Calculated properties

* FeSc(AsO4)2 (space group #119), calculated at 300 K: r2SCAN+U frequency below which heat is carried in 100 nm grains (50%) 119 cm-1, frequency below which heat is carried in 100 nm grains (90%) 313 cm-1
* rock salt manganese monoxide (space group #225): r2SCAN+U isochoric specific heat at 298 K 0.604 J/(g K)
* BaLaAlO4 (space group #19): r2SCAN meta-GGA thermal expansion at 300 K (a) 8.7 ppm/K, thermal expansion at 300 K (b) 13.6 ppm/K, thermal expansion at 300 K (c) 9.8 ppm/K
* Li2Ti3O7 (space group P21/m): r2SCAN meta-GGA mean on site force constant (Li) 59 N/m, mean on site force constant (Ti) 405 N/m, mean on site force constant (O) 222 N/m
* rubidium fluosilicate (Rb2SiF6) (space group #225): r2SCAN meta-GGA rms displacement along one axis at 298 K (Rb) 0.147 Å, rms displacement along one axis at 298 K (Si) 0.129 Å, rms displacement along one axis at 298 K (F) 0.159 Å
* VWSe2S2 (space group #187): r2SCAN+U+rVV10 and HSE06 electronic permittivity 13.1, ionic permittivity 0.02, refractive index 3.63, birefringence 1.682, reflectance below the gap 0.322, electronic polarisability 22.2 Å³ per formula unit
* BaPt2S3 (space group P41212): r2SCAN meta-GGA (remark: signs depend on the cell's orientation) electrons' part of the Pockels coefficient (r41) 0.00 pm/V
* Sr2Mn2O5 (space group #55), calculated at 600 K: r2SCAN+U lattice thermal conductivity 2.7 W/(m K), isotopically pure lattice thermal conductivity 2.7 W/(m K), lattice thermal conductivity in 100 nm grains 2.4 W/(m K), lattice thermal diffusivity 0.87 mm²/s, isochoric heat capacity 3.10 MJ/(m³ K), heat capacity weighted anharmonic linewidth percent of frequency 4.9
* GeSbTe3 (space group R-3), electrons: r2SCAN with spin–orbit coupling (remark: The undoped crystal's own electrons and holes change the coefficient by 10 μV/K or more up to 10¹⁸ per cm³ at 600 K and up to 10¹⁹ at 900 K, and the second set's often at heavier doping and lower temperature too. Those values hang on the gap, and on giving electrons and holes the same relaxation time. r2SCAN usually makes a gap too narrow. HSE06 gives these bands a gap of 0.34 eV) Seebeck coefficient at 900 K (doping 1e+18 per cm³) -75 μV/K, Seebeck coefficient at 900 K (doping 1e+19 per cm³) -171 μV/K, Seebeck coefficient at 900 K (doping 1e+20 per cm³) -214 μV/K, Seebeck coefficient at 900 K (doping 1e+21 per cm³) -96 μV/K
* SrB2Se4 (space group #9): r2SCAN meta-GGA static dielectric constant 11.1
* Zn2MnO3 (space group Cc): r2SCAN+U mean phonon frequency (Zn) 181 cm-1, mean phonon frequency (Mn) 194 cm-1, mean phonon frequency (O) 436 cm-1
* Zr3Ni3Sb4 (space group #220): HSE06 with spin–orbit coupling undoped Seebeck coefficient (300 K) -344 μV/K, undoped Seebeck coefficient (600 K) -217 μV/K, undoped Seebeck coefficient (900 K) -159 μV/K
* NaSnP (space group #186): r2SCAN+rVV10 rms displacement at 298 K (Na, c) 0.147 Å, rms displacement at 298 K (Na, perpendicular to c) 0.164 Å, rms displacement at 298 K (Sn, c) 0.118 Å, rms displacement at 298 K (Sn, perpendicular to c) 0.116 Å, rms displacement at 298 K (P, c) 0.135 Å, rms displacement at 298 K (P, perpendicular to c) 0.110 Å
* Y3TaO7 (space group #2), calculated at 300 K: r2SCAN meta-GGA lattice thermal conductivity 2.9 W/(m K), isotopically pure lattice thermal conductivity 2.9 W/(m K), lattice thermal conductivity in 100 nm grains 2.2 W/(m K), lattice thermal diffusivity 1.2 mm²/s, isochoric heat capacity 2.46 MJ/(m³ K), heat capacity weighted anharmonic linewidth percent of frequency 3.9
* Tb2Ti2O5S2 (space group I4/mmm): r2SCAN meta-GGA mean phonon frequency (Tb) 125 cm-1, mean phonon frequency (Ti) 316 cm-1, mean phonon frequency (O) 408 cm-1, mean phonon frequency (S) 254 cm-1
* Ti7TaC8 (space group Fm-3m), at 300 K: r2SCAN meta-GGA frequency below which heat is carried (50%) 96 cm-1, frequency below which heat is carried (90%) 370 cm-1